Simulation summary

LAK on r²SCAN+rVV10 geometries gives 2H-MoSe2 (P63/mmc) substitutionally doped with nitrogen to 3.2×10²⁰ cm⁻³ (1% of the selenium sites) (layered bulk, neutral dopants in a periodic supercell, undoped r2SCAN+rVV10 lattice parameters, without SOC) (remark: not checked against measurements; its carriers are neither clearly free nor bound) a shift of the conduction band edge on doping (aligned at the host's cores) of 0.029 eV, a spectral weight kept by the conduction band edge of 95 %, a share of the conduction band edge on N of 0.1 % and a spin splitting of the conduction band edge (minority minus majority) of 0.011 eV.
TASK on r²SCAN geometries predicts that InAs (F-43m) with Sn replacing 1.56% of the As atoms (2.8×10²⁰ cm⁻³) (neutral dopant repeated periodically, cell clamped at the dopant-free r2SCAN+rVV10 lattice, SO coupling ignored) (remark: not checked against measurements; its carriers are neither clearly free nor bound) has a shift of the conduction band edge on doping (aligned at the host's cores) of 0.046 eV, a spectral weight kept by the conduction band edge of 98 % and a share of the conduction band edge on Sn of 0.5 %.
TASK on r²SCAN geometries predicts that BP (F-43m) with Cd replacing 1.56% of the B atoms (6.7×10²⁰ cm⁻³) (neutral dopants in a periodic supercell, undoped r2SCAN lattice parameters, without SOC) (remark: not checked against measurements; its carriers are neither clearly free nor bound) has a shift of the conduction band edge on doping (aligned at the host's cores) of 0.040 eV, a spectral weight kept by the conduction band edge of 96 % and a share of the conduction band edge on Cd of 1.1 %.
LAK on r²SCAN+rVV10 geometries predicts that 2H-MoSe2 (P63/mmc) substitutionally doped with germanium to 6.7×10²⁰ cm⁻³ (2.08% of the selenium sites) (layered bulk, neutral dopants in a periodic supercell, undoped r2SCAN+rVV10 lattice parameters, without SOC) (remark: not checked against measurements) has a shift of the conduction band edge on doping (aligned at the host's cores) of 0.018 eV, a spectral weight kept by the conduction band edge of 96 % and a share of the conduction band edge on Ge of 0.1 %.